When Rb3FeCl5 in I422 is calculated with r2SCAN+U+rVV10, the zz component of the Fe electric-field-gradient tensor in its principal axis system is 19.9 ×10²¹ V/m² and the electric field gradient asymmetry η at the iron nucleus is 0.14.

We ran r2SCAN+U on NiSO4 in Pnma and found that its zz component of the Ni electric-field-gradient tensor in its principal axis system is 6.55 ×10²¹ V/m², its electric field gradient asymmetry η at the nickel nucleus is 0.72, its unsigned quadrupole coupling constant (QCC) of Ni is 25.7 MHz, its highest Ni NQR frequency is 13.9 MHz, its zz component of the S electric-field-gradient tensor in its principal axis system is 1.17 ×10²¹ V/m² and its electric field gradient asymmetry η at the sulfur nucleus is 0.22.